Crystal  Space group  Case  Method  Result
AgIn₅  P4/mmm, tetragonal  cadmium atom occupying an indium lattice site (site 3 of 3), 1 of 20 replaced  HSE12s  DOS within ~0.4 eV of EF 0.395 states/eV per atom
Hg2Sb2O7  Fd-3m  neutral O vacancy (2-fold site), 44-atom cell, from the pure elements  r2SCAN+D3(BJ)-ATM  formation energy 3.56 eV